Simulation summary

According to RPBE on r2SCAN geometries, the recoil ejection of N from the surface of GaN (0001) bearing three F atoms for each four Ga atoms of the top layer (N atom 2.34 Å below the topmost atom, with 4 N-Ga bonds to the surface, recoil along the outward surface normal, 1.05 nm² cell, 0 K) (remark: not checked against measurements) has an energy required to fully detach neutral N without re-optimisation of any atomic positions of 7.98 eV. At the transition-state theory on PBEsol with r2SCAN+rVV10's prefactor level, a single Pd adatom at a close-packed step of Au(100) (remark: the same calculation in r2SCAN+rVV10 missed its lab check on barriers) shows a Γ_edge per path for hops along the step foot at 25 °C of 1300 s⁻¹, a Γ_edge per path for hops along the step foot at 100 °C of 100000 s⁻¹, a Γ_edge per path for hops along the step foot at 250 °C of 1.5e+07 s⁻¹ and a Γ_edge per path for hops along the step foot at 400 °C of 2.4e+08 s⁻¹. At the LAK on r2SCAN geometries level, an O atom (bonded to 3 Ga at 1.86 to 1.88 Å) (the 2nd highest in coupling of 3 such) in amorphous In-Ga oxide (In:Ga = 1:5) (defect-free, quenched sample 4) (remark: such values missed their lab check; a learned potential made the glass) shows a ¹⁷O quadrupole coupling C_Q (eQV_zz/h) of 5.82 MHz. According to transition-state theory on HSE06-D3(BJ)//r2SCAN+rVV10, the etch step (*O)3Si(OH) + HF(g) + H2O(g) → (*O)3SiF + H2O(g) + H2O(g) (HF replacing OH, with H2O as the proton's relay) on amorphous SiO2 with 2.1 OSiMe3 and 2.1 OH per nm² (at the Si that starts bonded to O at 1.60, O at 1.61, O at 1.62 and O at 1.65 Å, whose 1.62 Å bond breaks, 1.45 nm² cell) (remark: r2SCAN+rVV10 missed its lab check on barriers; one patch of a glass that a learned potential made; one site of one small amorphous model; the products lie above the transition state) has a log10 k (k in s⁻¹, reaction from the adsorbed state, 25 °C) of -4.1, a log10 k (k in s⁻¹, reaction from the adsorbed state, 250 °C) of 2.4 and a log10 k (k in s⁻¹, reaction from the adsorbed state, 600 °C) of 5.8. At the PBEsol ΔSCF on HSE06 geometries level, a Si atom (bonded to 4 N at 1.70 to 1.78 Å; 3.4 Å from the defect's centre; 3.2 Å into the amorphous Si3N4 from the interface at the N face (000-1) of Al0.25Ga0.75N) at an N vacancy (charge +1; 4.0 Å into the amorphous Si3N4 from the interface at the N face (000-1) of Al0.25Ga0.75N) in a stack of Si3N4 on the polar planes of Al0.25Ga0.75N (remark: atoms' shifts narrowly missed their lab check; one small model of the interface; the frozen core made Si's shifts 12% too large in test molecules) shows a Si 2p core-level shift relative to the same atom in the defect-free structure of 0.94 eV, a Si 2p initial-state shift referenced to the same atom without the defect of 1.05 eV and a final-state contribution to the Si 2p core-level shift relative to the same atom without the defect of -0.11 eV. According to transition-state theory on HSE06-D3(BJ)//r2SCAN+rVV10, the ligand transfer F* + SiHCl(CH3)2 → H* + SiFCl(CH3)2, which hands H to a top In atom (originally bonded to 3 O and 3 F) on surface-fluorinated bixbyite In2O3(111) (F coverage: 3.4 atoms/nm²) (surface unit cell of 1.78 nm²) (remark: r2SCAN+rVV10 missed its lab check on barriers; the reagent may bind far more strongly at the surface's O) has a log10 of the surface reaction rate constant in s⁻¹ at 150 °C, from the adsorbed state of 2.1, a log10 of the surface reaction rate constant in s⁻¹ at 250 °C, from the adsorbed state of 4.0 and a log10 of the surface reaction rate constant in s⁻¹ at 350 °C, from the adsorbed state of 5.4. At the HSE06 on r2SCAN geometries level, diamond (Fd-3m structure) in which gallium substitutes for 1.56% of the carbon atoms (2.8×10²¹ impurities per cubic centimeter) (neutral dopants on a regular lattice, r2SCAN cell of the dopant-free crystal, SOC off) (remark: not checked against measurements; its carriers are neither clearly free nor bound; the valence band edge is ill-defined) shows a computed mean height above the valence band edge of the majority-spin impurity band in the forbidden gap of 0.20 eV, a computed lower edge of the majority-spin in-gap impurity band relative to the VBM of -0.18 eV, a computed top of the spin-up (majority) in-gap impurity band, referenced to the valence band top of 0.60 eV, an electron filling of the in-gap majority-spin dopant band of 96 %, a fraction of the majority-spin in-gap impurity band localized on Ga of 18 % and a percentage of the dopant-induced majority-spin band in the gap residing on the atoms next to gallium of 27 %. According to optB88-vdW//rev-vdW-DF2, MoOCl3 adsorbed on Mo(110) with an H precoverage of 10.7 nm⁻² (1.12 nm² surface supercell) (remark: the same calculation in rev-vdW-DF2 missed its lab check on clean surfaces; it may split as it lands) has an adsorbate binding energy (negative = attractive) of -4.24 eV. According to r²SCAN, Cl incorporated on the Se sublattice adjacent to N incorporated on the Se sublattice in zinc-blende ZnSe (charge 0, Cs symmetry, local vibrational mode: the 2nd highest of 4) has a KE(defect N)/KE(mode) of 0.92, a higher of the kinetic energy distribution (KED) fractions for the 2 zinc atoms 1.97 Å from the defect's nitrogen of 0.04, a fraction of the mode's kinetic energy on a Zn atom 1.97 Å from the defect's N atom (smaller fraction of 2 such atoms) of 0.04 and an angle of the mode eigenvector to a ⟨110⟩ axis at the defect's nitrogen atom of 1 deg. At the r2SCAN+rVV10 level, a parallel bilayer of MgBr2 on HfSe2 in AbC AbC stacking (sites lettered from the bottom, anions in capitals, strained to a common lattice) (remark: not checked against measurements) shows a vdW gap d_vdW (atomic plane to atomic plane) of 3.244 Å, an electrostatic potential of the top vacuum region relative to the bottom one of 111.2 mV, an ω_shear (rigid layers) of 14.3 cm^-1, a LB mode frequency (rigid-layer approximation) of 28.7 cm^-1 and a bottom-to-top interlayer electron transfer Δn of -2.53 ×10¹² cm⁻². According to HSE06 on r2SCAN geometries, a hydroxyl's H at interstitial H (charge +1) in a-In–Ga–Zn–O with cation ratio In:Ga:Zn = 5:1:6 (remark: such values missed their lab check, which had only other elements; a learned potential made the glass; some sites aren't minima in HSE06; some sites include a lasting rearrangement of the glass) has an average absolute value of C_Q(²H) across 30 sites of 0.241 MHz, a smallest absolute ²H quadrupole coupling constant C_Q among 30 sites of 0.128 MHz, an upper end of the range of ²H C_Q magnitudes at 30 sites of 0.306 MHz, a 1σ variation over 30 sites in the unsigned ²H NMR quadrupolar coupling C_Q of 0.052 MHz, a ²H nuclear quadrupole coupling constant C_Q for H on O coordinated to 2 In and 1 Zn (mean absolute value, 11 sites) of 0.243 MHz and an average absolute quadrupolar coupling constant C_Q of H-2, 7 sites with its O bonded to 3 In of 0.242 MHz. According to LAK ΔSCF on r2SCAN geometries, an O atom (neighbours Ga at 1.87 Å (which has 4 O), Zn at 1.92 Å (4 O), Zn at 1.97 Å (4 O), Zn at 2.06 Å (4 O)) in a-In–Ga–Zn–O with cation ratio In:Ga:Zn = 1:2:1 (pristine structure from quench run 7) (remark: not checked against measurements; a learned potential made the glass) has an O 1s core-level binding energy shift relative to the O average in the defect-free film of 0.80 eV. According to DD-RSH-CAM, Li incorporated on the Bi sublattice in ferroelectric Ta2Bi2SrO9 (remark: this charge state isn't settled) has a d_NN(Li–O) at q = +3 of 1.89 Å, a magnitude of the Li displacement from its lattice site for defect charge +3 of 1.52 Å, a d_NN(Li–O) at q = +2 of 1.88 Å, a magnitude of the Li displacement from its lattice site for defect charge +2 of 1.64 Å, a d_NN(Li–O) at q = -2 of 1.91 Å and a magnitude of the Li displacement from its lattice site for defect charge -2 of 0.77 Å. At the r2SCAN+rVV10 with HSE06 band edges level, the Co interstitial in monoclinic As2Se3 (using elemental reference phases for the atomic chemical potentials) (remark: a lower state may be missing; not checked against measurements) shows a formation energy with the Fermi level at midgap of 0.46 eV and an equilibrium charge state for a mid-gap Fermi level of 1 e. According to r²SCAN, an Rh atom dissolved interstitially in amorphous AlN (net charge 0, mean of the cells) (remark: a learned potential made the glass) has a q_Bader(Rh) at the migration saddle of -0.64 e, a total magnetic moment at the transition state of migration of 1 Bohr magnetons, a d_NN(Rh) at the migration transition state of 2.00 Å and a strain energy of the amorphous host at the migration saddle point of 3.54 eV. According to ωB97M-V//ωB97X-D3(BJ), gaseous Sb(tBu)Cl2 (name: (tert-butyl)dichloroantimony) has a proportion of Sb 5p character in the vertically ionised molecular orbital of 37 %, a proportion of C 2p character in the vertically ionised molecular orbital of 30 %, a proportion of Cl 3p character in the vertically ionised molecular orbital of 16 %, a proportion of H 1s character in the vertically ionised molecular orbital of 8 %, a proportion of Sb 5s character in the vertically ionised molecular orbital of 6 % and a root-mean-square (RMS) radius of the orbital from which the electron is removed in vertical ionization of 2.2 Å.